First-principles data

## TiN(001)–amorphous HfO2–TiN(001) junction, Hf atom (bonded to 5 O at 2.02 to 2.21 Å, 1 H at 2.14 Å and 1 N at 2.42 Å; bonded to the added H; 2.5 Å into the amorphous HfO2 from the electrode's outer plane) at interstitial H (1.6 Å into the amorphous HfO2 from the electrode's outer plane) in a stack
PBEsol ΔSCF on r2SCAN geometries results
remark: atoms' shifts narrowly missed their lab check; one small model of the interface; the stack has a lower, rebuilt form; includes a wider rearrangement of the stack; atoms move off their sites; without the defect, a final state screened by an electron from the metal, up to 1 eV under the poorly screened one; a final state screened by an electron from the metal, up to 1 eV under the poorly screened one; the frozen core made Hf's shifts 21% too large in test molecules
Hf 4f core-level shift (CLS) referenced to the same atom in the defect-free cell: 0.83 eV
initial-state part of the defect-induced Hf 4f BE shift (same atom, with vs. without the defect): 0.68 eV
final-state contribution to the Hf 4f core-level shift relative to the same atom without the defect: 0.15 eV